amorphous SiO2 with 4.1 OH per nm², band of the Si-O stretch of O bonded to Hf and Si (mixed with the Si-O stretch of OH bonded to Si; the higher in wavenumber of 2 such; one mode per cell) at the reacting site after the step O-H* + O-Hf(C5H5)(NMe2)2* → (O)2Hf(C5H5)(NMe2)* + HNMe2 (earlier: HfCp(NMe2)3 binds at O-H and loses NMe2 as HNMe2), 1.5 nm² cell by PBEsol (remark: not checked against measurements; one small patch, and a learned potential made the glass; the product may have lower forms) => IR intensity per cell with the field normal to the surface 410 km/mol
In₂O₃(111) (bixbyite, hydroxylated, bridging OH: 3.4 nm⁻²), C atom (in C3H9Si; bonded to 3 H and Si; one of 3 alike) of reacted SiMe3Cl (split into C3H9Si (on O) and Cl (on In)), 0.56 nm⁻² coverage by r2SCAN ΔSCF on r2SCAN+rVV10 geometries (remark: its lab check passed, but had no case like this; other products may be lower) => C 1s BE (vs. E_vac of the adsorbate-free surface, one-point calibration to experiment) 287.88 eV
monoclinic Ga₂O₃, (V_Ga + Mg_Ga) complex, Ga sites with 4 O ligands, mean bond length 1.84 Å, and 4 O ligands, mean bond length 1.84 Å, net spin moment 2 μB when the charge is +2 and 1 μB when it is +1 by r2SCAN (remark: the same atoms are lower as another defect; one charge would lose its carrier to a band; the host also self-traps holes; from an extrapolated curve; such barriers missed their lab check, and real ones can be far lower) => ΔEb for hole capture, q = +1 (classical, from potential energy curves along the configuration coordinate) 0.30 eV, activation barrier for capture of a hole at charge +1, Marcus model 0.30 eV
shorted thin-film capacitor of wurtzite-structured Ga₀.₆₇Sc₀.₃₃N(0001) with Ni-terminated NiAl(001) as top and bottom electrodes, 8 cation planes thick, ordered alloy with zigzag chains of the rarer cation, CsCl-type NiAl strained to fit the film, abrupt single-domain model, at the interface that the polarization points away from by r2SCAN+rVV10 (remark: not checked against measurements) => number of contacts per unit area between film N and electrode Ni atoms 11.7 per nm², min. contact length (film N to electrode Ni) 1.84 Å, average contact length d_avg from nitrogen in the film to nickel in the electrode 1.94 Å, number of contacts per unit area between film Ga and electrode Ni atoms 5.9 per nm², min. contact length (film Ga to electrode Ni) 2.65 Å, average contact length d_avg from gallium in the film to nickel in the electrode 2.74 Å
gaseous GaF3(C2H4), name: (ethylene)trifluorogallium by binary-encounter-Bethe (BEB) theory on G0W0 levels//ωB97X-D3(BJ) (remark: not checked against measurements) => total electron-impact ionization cross section Q_ion(200 eV) 9.88 Å², total electron-impact ionization cross section Q_ion(500 eV) 6.53 Å², total electron-impact ionization cross section Q_ion(1000 eV) 4.19 Å²
monoclinic ZrO2 [P21/c], Ca on Zr's site next to Ta on Zr's site, charge 0, spin 1/2, about C1 symmetry, nucleus: Zr with 7 O at 2.04 to 2.27 Å, 2.13 Å from the atom with the most spin by HSE06 (remark: this charge is never the stable one; the isotropic part is numerically unsure by about 3 MHz; the isotropic part lacks core polarization) => isotropic hyperfine parameter a for zirconium-91 11.9 MHz
Re diffusion along the coincidence interface of Mo(110) with β-Si3N4(0001), matched at 15:2 surface cells, rotated by 19.5°, Si3N4 strained by 3.6% and 1.5% by PBEsol (remark: the same calculation in r2SCAN missed its lab check; an idealized interface) => E_seg relative to the most stable bulk Mo site (negative = bound) -0.45 eV
SiCl₄* → SiCl₃* + Cl* on the Si-terminated Mo₃Si(110) surface with 3.0 CO/nm² preadsorbed, cell cross-section 1.35 nm^2 by rev-vdW-DF2 (remark: this method missed its lab check on clean surfaces' barriers; DFT didn't follow the whole path; the clean surface's value is doubtful) => change in transition-state energy from the clean surface, with both energies relative to the gas 0.04 eV